DFT results

Within LAK, InGaAs2 in P4/mmm (on the lattice of InGaSb2) is found to have a density of states within about 0.2 eV of the Fermi level of 0.366 states/eV per atom and a mean Fermi velocity of 9.262 10⁵ m/s.

tetragonal CoFe$_7$N$_2$ in #123 was studied in DFT-r2SCAN (remark: doubtful: it includes the strain energy of another functional's geometry), where its formation energy equals -0.05 eV per atom.

Within DFT-PBEsol, tetragonal Cu$_2$GaInSe$_4$ in #82 (+1.5% [001] uniaxial strain) is found to have an energy relative to the unstrained cell of 0.662 meV/atom and a uniaxial stress, positive in tension of 0.668 GPa.

Within PW91, L10 FeNi in #123 (+2% biaxial strain parallel to (001)) is found to have a net magnetic moment of 1.63 μB per atom. When unstrained Fe0.5Ni0.5 (alloy, Fm-3m) is measured, the saturation moment per atom is 1.56 μB (single crystal, 300 K, disordered, volume magnetization).

Within DFT (LDA), RhCuAl4 in P4/mmm is found to have a volume of 16.1 Å³ per atom.

Within GFN1-xTB (tight binding), a 2D sheet of MoSe$_2$ (molybdenum diselenide) is found to have a mean electron effective mass of 0.59 electron masses.

Ni3Al4 in R-3m was studied in DFT-PBEsol, where its volume equals 13.0 Å³ per atom.

Within DFT-PBE, monoclinic GeRb$_2$Se$_3$ in #12 is found to have a calculated band gap of 1.48 eV.